Compound  System  Method  Rh-F internuclear distance for the bond broken in going from reactants to products [angstrom]  Rh-F MBO (bond broken on reaction)  H-O internuclear distance for the bond broken in going from reactants to products [angstrom]  H-O MBO (bond broken on reaction)  r_Rh–O (bond formed during the reaction) [angstrom]  Mayer bond order (MBO) of the Rh–O bond created during the reaction
the product complex of the gas-phase protolysis Rh(OH)2F4 + H2O → Rh(OH)3F3 + HF  quartet  ωB97X-D3(BJ)  3.50  0.00  3.02  0.00  1.91  0.86